crystal  symmetry  case  theory  remark  result
V2Pt3Pd  Cmmm  (100) surface, 7.7 Å film  HSE  -  electronic DOS in a window of about ±0.2 eV centered on the Fermi energy 0.689 states/eV per atom
NbW5Mo4  P4/mmm  (110) surface, 8.9 Å film  r²SCAN+SOC  doubtful  electronic DOS in a window of about ±0.2 eV centered on the Fermi energy 0.696 states/eV per atom
SrFeCoSi2  I-4m2  -  r²SCAN  -  electronic DOS in a window of about ±0.2 eV centered on the Fermi energy 0.572 states/eV per atom; Hill-averaged shear modulus G$_H$ 68.64 GPa; Young's modulus (Voigt–Reuss–Hill average) 159.6 GPa; elastic constant C$_{11}$ 222.8 GPa; elastic constant C$_{12}$ 52.62 GPa; elastic constant C$_{13}$ 40.38 GPa
(110)-oriented TiNi$_4$Al$_5$ surface  #123  film thickness 8.0 Å  r²SCAN+rVV10  -  electronic DOS in a window of about ±0.2 eV centered on the Fermi energy 0.546 states/eV per atom
(110)-oriented Ta$_5$Rh$_4$Pt surface  #123  film thickness 4.0 Å  DFT-LDA  -  electronic DOS in a window of about ±0.2 eV centered on the Fermi energy 0.976 states/eV per atom
VO (vanadium monoxide)  #166  (11-20) surface plane, film thickness 6.6 Å  GGA-PBEsol  doubtful  electronic DOS in a window of about ±0.2 eV centered on the Fermi energy 0.628 states/eV per atom; spin polarization near the Fermi level 33.40 %; largest atomic spin magnetic moment 1.465 Bohr magnetons
BaIrIn$_2$  #160  -  DFT-LDA  -  electronic DOS in a window of about ±0.2 eV centered on the Fermi energy 0.589 states/eV per atom; avg. Fermi velocity v$_F$ 4.118 10⁵ m/s
(10-10)-oriented Fe$_3$As surface  #194  film thickness 4.3 Å  optB86b-vdW  -  electronic DOS in a window of about ±0.2 eV centered on the Fermi energy 0.906 states/eV per atom; spin polarization near the Fermi level -22.72 %; largest atomic spin magnetic moment 2.497 Bohr magnetons
(110)-oriented HfNbMn$_2$ surface  #225  film thickness 8.7 Å  r²SCAN  -  electronic DOS in a window of about ±0.2 eV centered on the Fermi energy 0.807 states/eV per atom; spin polarization near the Fermi level -54.05 %; largest atomic spin magnetic moment 2.929 Bohr magnetons
(10-10)-oriented AgCrTe$_2$ surface  #166  film thickness 5.7 Å  r²SCAN+rVV10  -  electronic DOS in a window of about ±0.2 eV centered on the Fermi energy 0.387 states/eV per atom; spin polarization near the Fermi level 41.83 %; largest atomic spin magnetic moment 3.943 Bohr magnetons
(110)-oriented Ir$_4$Ni$_5$ surface  #139  film thickness 22.0 Å  HSE03  -  electronic DOS in a window of about ±0.2 eV centered on the Fermi energy 1.056 states/eV per atom
(100)-oriented CaZn$_2$GaAl surface  #119  film thickness 4.1 Å  r²SCAN+SOC  -  electronic DOS in a window of about ±0.2 eV centered on the Fermi energy 0.625 states/eV per atom